Computed values

Task: estimate the r2SCAN with HSE06 band edges result for C on N's site in SrSi7N10 (space group Pc) (site 2a at 0.63 0.13 0.3, in the growth that favours it most).
Answer: formation energy (charge +3, Fermi level at VBM) -0.45 eV, formation energy (charge +2, Fermi level at VBM) 0.33 eV, formation energy (charge +1, Fermi level at VBM) 1.29 eV, formation energy (charge 0, Fermi level at VBM) 2.28 eV and formation energy (charge -1, Fermi level at VBM) 4.06 eV

Task: estimate the r2SCAN+rVV10 with HSE06 band edges result for a Ta-site vacancy in Pd1 S6 Ta2 (space group C2/m, No. 12) (under the most favorable growth conditions for the defect).
Answer: formation energy (charge -3, Fermi level at VBM) 4.74 eV

Task: estimate the r2SCAN+rVV10 with HSE06 band edges result for In on the Al site in Al1 In3 Sb4 (space group I-42m, No. 121) (under the most favorable growth conditions for the defect).
Answer: formation energy (charge 0, Fermi level at VBM) 0.01 eV

Q: What does r2SCAN with HSE06 band edges give for a F-for-O substitution in Bi2 O6 Pd1 Zr1 (space group C2, No. 5) (4c site (0.18, 0.39, 0.81), most favorable growth conditions for this defect) (remark: further charges may be stable)?
A: The formation energy (charge +1, Fermi level at VBM) is -0.99 eV.